Calculations on the intermetallic FeCoNi$_{3}$(110) surface (I4mm, no. 107) (3.5 Å thick layer) with HISS (remark: doubtful: it includes the strain energy of another functional's geometry) yield a surface energy of 1.22 J/m².

With HSE12s, we obtain for the (11-20) surface of MgCuP (P63mc) (9.9 Å film) (remark: doubtful: it includes the strain energy of another functional's geometry) a surface energy of 0.65 J/m².

Calculations on the intermetallic RhPt$_{5}$Pd$_{4}$(110) surface (P4/mmm, no. 123) (3.9 Å thick layer) with GGA-PBEsol yield a surface energy of 2.20 J/m².

Calculations on the LaPtSbO$_{6}$(11-20) surface (P312, no. 149) (7.9 Å thick layer) with r²SCAN yield a surface energy of 1.59 J/m².

With GGA-PBEsol, we obtain for the intermetallic MnFe$_{3}$Ni$_{2}$(001) surface (C2/m, no. 12) (5.2 Å thick layer) a surface energy of 3.00 J/m².

Calculations on the (110) surface of inverse Heusler Mn2CoGa (F-43m) (6.0 Å film) with PET-OMat-S (machine-learned potential) yield a surface energy of 1.85 J/m².

Calculations on the (100) surface of SrMoNiP$_{2}$ (strontium molybdenum nickel phosphide) (I-4m2, no. 119) (3.9 Å thick layer) with HSE06 (remark: doubtful: it includes the strain energy of another functional's geometry) yield a surface energy of 1.15 J/m².

With mBEEF, we obtain for the intermetallic Pt$_{2}$Sn$_{3}$(10-11) surface (R-3c, no. 167) (11.1 Å thick layer) (remark: doubtful: it includes the strain energy of another functional's geometry) a surface energy of 1.04 J/m².

With LDA, we obtain for the (110) surface of Mn2FeAs (F-43m) (10.0 Å film) (remark: doubtful: it includes the strain energy of another functional's geometry) a surface energy of 2.12 J/m².

Calculations on the (100) surface of Cs$_{2}$UO$_{4}$ (cesium uranium oxide) (I4/mmm, no. 139) (10.9 Å thick layer) with r²SCAN yield a surface energy of 0.53 J/m².

With SevenNet-l3i5 (machine-learned potential), we obtain for the Ba$_{2}$Ag$_{3}$Se$_{2}$S$_{2}$(100) surface (I4/mmm, no. 139) (9.5 Å thick layer) a surface energy of 0.28 J/m².

Calculations on the intermetallic Ca$_{2}$La$_{3}$Ir$_{2}$(110) surface (C2/m, no. 12) (3.7 Å thick layer) with r²SCAN yield a surface energy of 0.81 J/m².

With r²SCAN, we obtain for the (11-20) surface of Sc2AsS (R-3m) (5.6 Å film) a surface energy of 1.32 J/m².

With r²SCAN+SOC, we obtain for the Ge$_{2}$SnTe$_{4}$(110) surface (C2/m, no. 12) (3.9 Å thick layer) (remark: doubtful: it includes the strain energy of another functional's geometry) a surface energy of 0.23 J/m².

With GGA-PBEsol, we obtain for the Al$_{2}$PAs(110) surface (I-42d, no. 122) (7.9 Å thick layer) a surface energy of 0.89 J/m².

Calculations on the intermetallic PdAg$_{4}$Sn(110) surface (C2/m, no. 12) (7.6 Å thick layer) with r²SCAN+SOC (remark: doubtful: it includes the strain energy of another functional's geometry) yield a surface energy of 0.92 J/m².